RhF3 (rhodium trifluoride) (Fd-3m, cubic), neutral Va_Rh defect, 32-atom host supercell, F-rich regime
functional: r²SCAN
defect formation energy: -2.1 eV

YRhBi2 (P4/nmm, tetragonal), (1 0 0)-oriented surface, 4.5 Å thick
functional: HSE06
remark: doubtful
electron affinity (EA): 4.0 eV

VMo (P4/nmm, tetragonal), (1 0 1)-oriented surface, 10.9 Å thick
functional: r²SCAN
average distance from each atom to its closest neighbor: 2.566 Å
distance between the top and bottom atomic planes of the slab: 9.664 Å
shortest interatomic contact: 2.452 Å

Hf2Ti2Cr3N7 (R3m, rhombohedral), C_N defect (site 6 of 7), x_C = 14.3%
functional: PBEsol
density of electronic states g(E) within roughly 0.4 eV on either side of the Fermi level: 0.344 states/eV per atom
spin polarization near the Fermi level: -6.07 %
net spin magnetisation per cell: 5.993 Bohr magnetons
max. atomic spin moment m_s: 1.984 Bohr magnetons

BaZn2Si2 (I4/mmm, tetragonal)
functional: r2SCAN+SOC
density of electronic states g(E) within roughly 0.2 eV on either side of the Fermi level: 0.170 states/eV per atom

ZrF4 (zirconium tetrafluoride), nanosheet
functional: HSE06
IP: 11.5 eV

MgAl2GeO6 (C2/c, monoclinic), (0 1 0)-oriented surface, 10.2 Å thick
functional: PBEsol
average distance from each atom to its closest neighbor: 1.810 Å
distance between the top and bottom atomic planes of the slab: 8.623 Å
shortest interatomic contact: 1.765 Å

RbCrSe2 (R-3m, rhombohedral)
functional: HISS
magnetic moment: 0.8 μB/atom

Cu14ZnSn (Amm2), neutral Cu vacancy (site 1 of 7), 48-atom cell, from the pure elements
functional: MACE-MPA-0 (machine-learned potential)
defect formation energy: 1.2 eV

Y3Ni8Ag (R3m, rhombohedral), Sr_Y defect (next to 12 Ni and 4 Y), 1-in-9 replacement
functional: r²SCAN
density of electronic states g(E) within roughly 0.4 eV on either side of the Fermi level: 0.798 states/eV per atom

UAsSb (P4/nmm, tetragonal)
functional: LDA
density of electronic states g(E) within roughly 0.4 eV on either side of the Fermi level: 2.027 states/eV per atom
max. atomic spin moment m_s: 1.524 Bohr magnetons

Y2GeO5 (yttrium oxyorthogermanate) (C2/c, monoclinic), C_O defect (site 5 of 5), 1-in-20 replacement
functional: BEEF-vdW
remark: doubtful
calculated largest gap near E_F: 1.713 eV